First-principles data

[r2SCAN meta-GGA] Ca₂AgIn (Pmma, No. 51): density = 4.72 g/cm³, energy above competing phases = 17 meV/atom, cohesive energy = 2.79 eV/atom, states at Fermi level = 0.57 per eV per atom
[r2SCAN meta-GGA] Pd₅SnTe₂ (Pbam, No. 55): density = 10.16 g/cm³, energy above competing phases = 162 meV/atom, cohesive energy = 3.82 eV/atom, states at Fermi level = 0.39 per eV per atom
[r2SCAN meta-GGA] palladium sulfate (PdSO₄) (C2/c, No. 15): density = 3.94 g/cm³, energy above competing phases = 9 meV/atom, cohesive energy = 4.13 eV/atom
[r2SCAN meta-GGA] Pd₄Zn₉ (I-42m, No. 121): density = 9.05 g/cm³, energy above competing phases = 56 meV/atom, cohesive energy = 2.65 eV/atom, states at Fermi level = 0.35 per eV per atom
[DFT (PBEsol)] Sc4Ag3Ga (P4/mmm): density = 6.24 g/cm³, energy above competing phases = 8 meV/atom, states at Fermi level = 0.80 per eV per atom
[r²SCAN+U] Y₃MoO₆ (R-3, No. 148): density = 5.35 g/cm³, energy above competing phases = -6 meV/atom
[r2SCAN meta-GGA] TcCo₂Ga₄ (P4/mmm, No. 123): density = 8.60 g/cm³, energy above competing phases = 46 meV/atom, cohesive energy = 4.04 eV/atom, states at Fermi level = 0.51 per eV per atom
[r2SCAN meta-GGA] Lu3Fe7Co2 (R-3m): density = 9.62 g/cm³, energy above competing phases = 44 meV/atom, cohesive energy = 4.69 eV/atom, states at Fermi level = 0.52 per eV per atom
[r2SCAN meta-GGA] calcite-type InBO3 (R-3c): density = 5.50 g/cm³, energy above competing phases = -90 meV/atom, cohesive energy = 5.71 eV/atom
[r2SCAN meta-GGA] Th₅GeSe₄ (Immm, No. 71): density = 9.63 g/cm³, energy above competing phases = 5 meV/atom, cohesive energy = 5.97 eV/atom, states at Fermi level = 0.64 per eV per atom
[r2SCAN meta-GGA] CaPb₂RuO₆ (R-3, No. 148): density = 7.85 g/cm³, energy above competing phases = 36 meV/atom, cohesive energy = 4.70 eV/atom, states at Fermi level = 0.20 per eV per atom
[r2SCAN meta-GGA] Li₃La₂Ni₂ (Cmmm, No. 65): density = 4.20 g/cm³, energy above competing phases = 24 meV/atom, cohesive energy = 3.26 eV/atom, states at Fermi level = 0.58 per eV per atom